Computed values

Calculations on CoInF5 in C2/c with r²SCAN+U (remark: without LO-TO splitting) yield an ω_max(Γ) of 589 cm^-1.